First-principles data

formula & case & theory & remark & result \\
\hline
O vacancy in low-density a-InGaZnO$_{4}$ (density 5.24 g/cm³) & 168-atom supercell, sample 4 & HSE06 (relaxed in HSE06) & a learned potential made the glass; not checked against measurements; the RPA puts such levels lower in energy & energy of the conduction band minimum relative to the (+2/0) transition level, between each charge state's most favourable site -0.12 eV \\
N on O's site in amorphous In-Zn oxide (In:Zn = 1:3) & at an O site originally bonded to Zn at 1.96 Å, Zn at 1.96 Å, Zn at 1.99 Å, In at 2.18 Å & hybrid DFT (HSE06) & a learned potential made the glass; not checked against measurements, and a related check on crystals missed; a single hole may be bound too weakly; one site in one model; may include the glass's own relaxation & (0/+1) defect level below the bottom of the conduction band 0.76 eV; (−1/0) defect level below the bottom of the conduction band 0.50 eV; (0/+1) defect level above the top of the valence band 1.17 eV; (−1/0) defect level above the top of the valence band 1.43 eV \\